Computed values

1. La2PtO4 (Cmce): r²SCAN+rVV10 modulus of rigidity (G) 31 GPa, elastic modulus 87 GPa
2. ScPtSi2 (Pnma): r²SCAN ρ(300 K) 45.5 μΩ-cm
3. TlCu2Se3 (C2/m): HSE06 E_form -0.25 eV/atom
4. (101) NaErF4 surface (I41/amd): r²SCAN surface energy 0.57 J m⁻²
5. K3Nb8O21 (P63/mcm): r²SCAN modulus of rigidity (G) 58 GPa, elastic modulus 149 GPa
6. YSe3 (Cmcm): rev-vdW-DF2 volume 23.2 A^3/atom
7. (01-12) Na2SO3 surface (P-3): r²SCAN surface energy 0.46 J m⁻²
8. (10-10) InGaSe3 surface (P61): r²SCAN+rVV10 (remark: perhaps lowered by a distortion) surface energy 0.49 J m⁻²
9. ErMoO4Br (P-1): HSE06 ρ 5.49 g cm⁻³, formation energy ΔE_cp relative to the most competing phases -7 meV atom⁻¹
10. GaSn2Bi (R3m): r²SCAN E_form 0.01 eV/atom
11. Y3RhSi3 (C2/m): r²SCAN volume 20.2 A^3/atom
12. YCo2B2 (I4/mmm): r²SCAN bulk modulus B 155 GPa
13. spiroffite-type Co2Te3O8: r²SCAN+U lowest optical phonon frequency at Γ 55 cm⁻¹
14. BaP4Te2 (Pnma): HSE06 calculated smallest direct gap 1.84 eV
15. KNa2 (P63/mmc): r²SCAN phonon-limited resistivity at 300 K along the most conductive direction (r2SCAN) 9.68 μΩ-cm
16. MgBe2As2 (P-3m1): r²SCAN+rVV10 ρ 4.05 g cm⁻³, formation energy ΔE_cp relative to the most competing phases -62 meV atom⁻¹, cohesive energy E_c 3.59 eV/atom
17. Cu2HgSnTeS3 (Cm), temperature: 300, mass of: Hg, mass: 69.7: Boltzmann equation in r²SCAN, with Hg's mass set to 69.7 r²SCAN BTE mode-averaged phonon linewidth normalized by frequency at 300 K with mass substitution on one element 3.87 %, relative coherence contribution to the lattice thermal conductivity at 300 K (BTE, r2SCAN, one element's mass changed) 4.23 %, four-phonon contribution to the total scattering rate of heat-carrying phonons at 300 K with one element's mass modified (BTE, r2SCAN) 30.9 %, phonon mean free path at 50% cumulative lattice thermal conductivity at 300 K (BTE, r2SCAN, one element's mass changed) 66.8 nm
18. BiRuTe (P21/c): AMSET without the carriers' screening of phonons (r²SCAN's bands fitted to HSE06's, with spin-orbit coupling) relative contribution of polar optical phonons to electron scattering in the pure crystal at 600 K 93 %, best-to-worst-axis S²σ ratio at 600 K from AMSET, at the electron concentration that maximizes the best-axis S²σ 1.8, maximum n-type power factor along the best axis at 600 K (AMSET) 61.7 μW/(cm K²), σ (AMSET, n_e = 10¹⁹ cm⁻³, T = 600 K) 68 S/cm, electron mobility at n = 10¹⁹ cm⁻³ and 600 K (AMSET) 42 cm2/V·s
19. Ga5P3Se3 (Cc): a fit to the RPA's screening (on r²SCAN's bands) screening wave vector 1.22 Å⁻¹
20. SrZn2O3 (Pmn21): r²SCANh net magnetic moment μ 0.00 μB per atom
21. BaAg2SnS4 (I222): r²SCAN bulk modulus B 38 GPa
22. ScInTe3 (R3m): HSE06 E_form -0.93 eV/atom
23. Na2ZnGeO4 (Pc): r²SCAN, of the electrons alone, at long wavelengths double refraction 0.024, refractive index n 1.698
24. Hg2ZnSe3 (Imm2), temperature: 300: Boltzmann equation in the hybrid HSE06 avg. phonon linewidth/frequency (300 K, BTE, HSE06) 4.70 %, relative coherence contribution to the lattice thermal conductivity at 300 K (BTE, HSE06) 6.56 %